{"compound": "SrTbF5", "space_group": "C2/c", "method": "DFT-HSE06", "remark": "4f levels left out", "computed minimum direct energy gap [eV]": 9.43, "computed E_g^SOC [eV]": 9.42}
{"compound": "Na₄Ge₂Se₅", "space_group": "P1̄, no. 2", "method": "DFT-HSE06", "computed minimum direct energy gap [eV]": 2.82, "computed E_g^SOC [eV]": 2.68}